uncovered Cu(111) compared with a SiOCH surrogate, methylated amorphous SiO$_2$ carrying 2.8 Si-bound CH$_3$ and 1.4 OH per nm², initial uptake of bis(ethylcyclopentadienyl)ruthenium after the inhibitor 1-hexyne (100 Pa; a layer with a one-molecule gap in each cell wherever it stays), precursor at 10 Pa
functional: transition-state theory on optB88-vdW//r2SCAN+rVV10 (no better than guessing on published processes)
remark: r2SCAN+rVV10 missed its lab check on sticking probabilities; first steps on ideal surfaces, not a film's selectivity; one patch of a glass that a learned potential made; the slab may have a lower form; this approach missed its lab check on selectivity; uptake on Cu(111) is rough; uptake on SiOCH may be too high
log10 of the uptake rate on Cu(111) over that on SiOCH (250 °C): -5.7
log10 of the uptake rate on Cu(111) over that on SiOCH (350 °C): -5.4